compound & case & theory & remark & result \\
\hline
La on Si's site near the interface of SiO2 on the polar faces of 4H-SiC & 0.9 Å into the 4H-SiC from interface 2, the C face, (000-1), of 4H-SiC against SiO2, at a site bonded to 4 C & r2SCAN meta-GGA & one site in one model; shallow levels aren't counted; includes a wider rearrangement of the stack; its depth differs with its charge & stable charge state in the p-type limit (E$_F$ at the top of the 4H-SiC valence band) 1 e; stable charge q for a Fermi energy at the 4H-SiC conduction-band edge -3 e \\
Pca2_1 HfO$_2$ (101) slab in vacuum (8 cation layers) & polar c axis, 3 O adsorbed as peroxide per 36 Å² cell on each surface & LDA on r2SCAN+rVV10 geometries & not checked against measurements & vacuum-level shift on going from the negatively to the positively polarised face -2.01 eV \\
a single Ni adatom at an A step (with a square microfacet) of Os(0001) & - & transition-state theory on RPBE with r2SCAN+rVV10's prefactor & the same calculation in r2SCAN+rVV10 missed its lab check on barriers & terrace site-to-site jump frequency per path at 25 °C 5.5e+06 s⁻¹; terrace site-to-site jump frequency per path at 100 °C 8.3e+07 s⁻¹; terrace site-to-site jump frequency per path at 250 °C 1.8e+09 s⁻¹; terrace site-to-site jump frequency per path at 400 °C 1e+10 s⁻¹ \\
α-Al$_2$O$_3$ (0001) (hydroxylated, bridging OH: 15.3 nm⁻²) & Al atom (in C4H10AlO4; bonded to O and C, and to 3 O of the surface) of the adsorbed product of the step O-AlMe(OiPr)* + O3 → O-AlMe(OCMe2-OOOH)* (earlier: AlMe2(OiPr) monomer binds at O-H and loses Me as CH4), 0.73 nm⁻² coverage & r2SCAN ΔSCF on r2SCAN+rVV10 geometries & its lab check passed, but had no case like this; the product may have lower forms & XPS chemical shift of Al 2p3/2 from the substrate component 0.12 eV; Al 2p3/2 initial-state shift vs. the substrate line -0.11 eV; final-state component of the Al 2p3/2 CLS (referenced to the substrate line) 0.23 eV \\
Ge-O bond rupture in the SiGe-oxide model cluster Ge(OH)$_3$-OSiH$_3$ by the F⁻ anion in aqueous media & no added explicit waters, c(etchant) = 1 mol dm⁻³, via an associative pathway & LC-ωPBE-D3(BJ)/SMD//B3LYP-D4 & this method missed its lab check; the change with temperature is unreliable; with so few waters the barrier may be far off & log10 of the per-bond transition state theory rate in s⁻¹ at 80 °C in 1 M etchant 2.2 \\
amorphous In-Zn oxide (In:Zn = 1:3) & O atom (bonded to 1 In and 2 Zn; 3.08 Å from the defect) at an O vacancy holding two H (charge 0; as two H on metals; the missing O was bonded to 4 Zn; nearest metals Zn at 1.7 Å, Zn at 2.0 Å, Zn at 2.5 Å, Zn at 3.1 Å and Zn at 3.4 Å) & r2SCAN meta-GGA & such values missed their lab check; a learned potential made the glass; includes a lasting rearrangement of the glass & C_Q(¹⁷O) 5.48 MHz; η (EFG) 0.28 \\
dissociation of adsorbed HCOOH to adsorbed COOH and H on Rh(111) with 1.9 preadsorbed acetylacetonate ligands per nm² & 1.57 nm² cell, acac: acetylacetonate & r2SCAN+rVV10//rev-vdW-DF2 & the same calculation in rev-vdW-DF2 missed its lab check on clean surfaces' barriers; the slab's lower magnetic state isn't used & transition-state energy relative to the adsorbed reactant 0.29 eV; activation energy of the reverse reaction from the separately adsorbed products 1.20 eV \\
TaN(001)/a-HfO$_2$/TaN(001) (+4.8 O/nm²) & N atom (bonded to 5 Ta at 2.18 to 2.29 Å; 3.2 Å from the defect's centre; in the electrode's outer plane) at N on O's site (2.1 Å into the amorphous HfO2 from the electrode's outer plane) in a stack & LAK ΔSCF on r2SCAN geometries & atoms' shifts narrowly missed their lab check; one small model of the interface; the stack has a lower, rebuilt form; includes a wider rearrangement of the stack & N 1s core-level shift relative to the same atom in the defect-free structure 0.47 eV \\